First-principles data

Formula & Symmetry & Case & Method & E$_{vac}$ − E$_F$ [eV] \\
\hline
Hf5Sn3 & P63/mcm & (10-12) surface & r2SCAN meta-GGA & 4.13 \\